DFT results

## SrPd3O6 (Cmmm, #65), (001) surface plane
DFT-r2SCAN results
surface energy: 1.1 J/m²

## LiNbO3-type PbZnO3 (R3c, #161), (11-26) surface plane
DFT-r2SCAN results
surface energy: 1.1 J/m²